Computed values

formula & space group & theory & volume from machine-learning force field relaxation without DFT refinement [Å³/atom] & MLIP formation energy of the MLIP-relaxed structure [eV atom⁻¹] & MLIP hull distance at the MLIP-optimized geometry [meV/atom] \\
\hline
Cs3AuSn4 & Cm, monoclinic & a learned potential, which relaxed it where DFT didn't & 41.49 & -0.344 & 29 \\
RbCuSb2Te4 & Cmcm & a learned potential, which relaxed it where DFT didn't & 31.63 & -0.318 & 38 \\
Li2Ca4W2O11 & P1, triclinic & the learned potential PET-MAD, at its own relaxed structure and not DFT's & 12.55 & -2.802 & 73 \\
PbCu2O4 & I4_1/a, tetragonal & a learned potential, which relaxed it where DFT didn't & 10.64 & -0.826 & 11 \\
CuMnPO5 & C2/c, monoclinic & a learned potential, which relaxed it where DFT didn't & 10.71 & -1.977 & 25 \\
Na2CaCl4 & Imma & the learned potential PET-MAD, at its own relaxed structure and not DFT's & 27.36 & -2.364 & 13 \\
TlAu3Se2 & P-3m1, trigonal & a learned potential, which relaxed it where DFT didn't & 25.42 & -0.028 & 90 \\
K4GeO4 (potassium orthogermanate) & P-1, triclinic & the learned potential PET-MAD, at its own relaxed structure and not DFT's & 18.03 & -1.814 & 17 \\